## Mg2ScSbO6 (R3), neutral Mg vacancy (site 2 of 2), 40-atom cell
PBEsol results
calculated maximum gap around the Fermi energy: 3.726 eV
calculated energy separation between the highest filled and lowest empty states: 0.000 eV